According to r²SCAN+rVV10, C4H14Cl4N2Sn (P21/c) has a nearest-neighbour bond length d(N–H) of 1.02 Å, a nearest-neighbour bond length d(H–C) of 1.09 Å, a nearest-neighbour bond length d(N–Sn) of 2.23 Å, a nearest-neighbour bond length d(H–Cl) of 2.37 Å and a nearest-neighbour bond length d(Sn–Cl) of 2.43 Å.
At the r2SCAN level, ZnYF5 (C2/c) shows a second-order elastic constant C46 of -9.4 GPa.